r²SCAN predicts that Cs2SrNb2O7 (C2/m) has a nearest neighbours (Nb–O) of 1.85 Å, a nearest neighbours (Sr–O) of 2.76 Å and a nearest neighbours (Cs–O) of 2.90 Å.

r²SCAN predicts that La5RuAg (C2/c) has a nearest neighbours (La–Ru) of 2.65 Å and a nearest neighbours (La–Ag) of 3.06 Å.